Formula	Space group	System	Method	Remark	Formation energy [eV]
Co₃Ir₅	Cmmm, #65	neutral Co_Ir (site 1 of 3), supercell size: 32 atoms, chemical potential limit: Ir-rich	MACE-MPA-0 (machine-learned potential)	-	-0.05
Al₃RhRu₂	P-3m1, #164	neutral V_Ru, 36-atom supercell, referenced to the pure elements	TM	doubtful: it includes the strain energy of another functional's geometry	1.82
Al₄RhLa₂Ge₂	C2/m, #12	neutral La_Al, 36-atom supercell, referenced to the pure elements	DFT-r2SCAN	-	1.66
Hg₃Cd₄Se₃Te₄	Cm, #8	neutral V_Te (site 3 of 4), 42-atom supercell, referenced to the pure elements	MACE-MPA-0 (machine-learned potential)	-	1.17
HfZr12Zn3	P4/mmm	neutral Hf-on-Zr antisite (site 1 of 5), 32-atom cell, from the pure elements	PET-OMAD-S (machine-learned potential)	-	0.01
SnZrHfN	P-6m2, #187	neutral Zr_Hf, 32-atom supercell, referenced to the pure elements	r²SCAN+rVV10+SOC	doubtful: it includes the strain energy of another functional's geometry	-0.27
Ga₈PAs₄Sb₃	Cm, #8	neutral V_Sb (site 3 of 3), 32-atom supercell, referenced to the pure elements	DFT-r2SCAN	-	2.83
Al₉Co₂Y₃	Immm, #71	neutral Cᵢ, 28-atom supercell, referenced to the pure elements	DFT-PBEsol	-	0.12
La2Au2Al	P4/mbm	neutral La vacancy, 30-atom cell, from the pure elements	r²SCAN+SOC	doubtful: it includes the strain energy of another functional's geometry	3.11
TiZrGe₄O₁₂	C2, #5	neutral V_O (site 3 of 6), 36-atom supercell, referenced to the pure elements	DFT-r2SCAN	-	4.02
VNb₂HfN₄	P3m1, #156	neutral Nb_V, 32-atom supercell, referenced to the pure elements	PET-OMat-S (machine-learned potential)	-	-0.25
AlZr₃CN	P-3m1, #164	neutral V_Zr (next to 3 C), 36-atom supercell, referenced to the pure elements	optB88-vdW	doubtful: it includes the strain energy of another functional's geometry	5.26